WMo2S6 in P3m1, no. 156 | HSE06+SOC | undoped electrical conductivity over relaxation time at 900 K 0.0011 ×10¹⁸ per Ω m s
Ag2BeSiTe4 in I-4, no. 82 | HSE06+SOC | undoped electrical conductivity over relaxation time at 900 K 0.00040 ×10¹⁸ per Ω m s